DFT results

| crystal | case | method | remark | energy required to fully detach neutral Cl without re-optimisation of any atomic positions [eV] |
|---|---|---|---|---|
| Cl/Cu(111) at a coverage of 6.1 atoms/nm² | recoil ejection of Cl from the surface, outward normal impulse on an outermost chlorine atom bound to the surface via 3 copper neighbors, 0.66 nm² simulation cell at 0 K | r2SCAN+rVV10 on r2SCAN geometries | the same calculation in r2SCAN missed its lab check on differences between elements' cohesive energies | 3.68 |